Sn4Cu3Au (P2/m)
functional: PBEsol+D3(BJ)+SOC
density of states within about 0.2 eV of the Fermi level: 0.319 states/eV per atom

PbCdO2 (P4/nmm)
functional: r2SCAN+rVV10
density: 8.728 g/cm³
mean distance to the nearest neighbour: 2.258 Å
lattice constant a: 4.113 Å
lattice constant c: 7.910 Å
mean distance from the Pb site to its 4 nearest neighbours: 2.359 Å